Simulation summary

When rhombohedral SbI3 (space group R-3) is calculated with r²SCAN, of the electrons alone, at long wavelengths, the birefringence δ is 0.361 and the refractive index n is 2.592. Measurements on SbI3 (R-3) find a size of the birefringence of 0.46 (single crystal, at 700 nm, 295 K, uniaxial negative) and a refractive index of 2.78 (at 589 nm, 298 K).